Simulation summary

| formula | symmetry | case | experimental value | method | remark | result |
|---|---|---|---|---|---|---|
| magnesium aluminate spinel | Fd-3m | - | density = 3.58 g/cm³ (293 K), cohesive energy = 6.101 eV per atom | r2SCAN+rVV10 | - | mass per unit volume 3.59 g/cm³; formation energy ΔEcp relative to the most competing phases -33 meV/atom; atomisation energy per atom 6.26 eV/atom |
| LiSrPrTeO6 | Cm | - | - | DFT-HSE06 | 4f levels left out | computed minimum direct band gap 5.67 eV; computed Eg (with SOC) 5.58 eV |
| BiSe2 | C2/m | (001) surface | - | r2SCAN+rVV10 | from the mean of two unlike faces | electron affinity Eea calculated with a semilocal XC functional 4.07 eV; ionization potential (semilocal DFT) 4.88 eV |
| CuScS2 | Pnma | - | - | DFT-r2SCAN | - | mass per unit volume 3.94 g/cm³; formation energy ΔEcp relative to the most competing phases 12 meV/atom; atomisation energy per atom 4.94 eV/atom |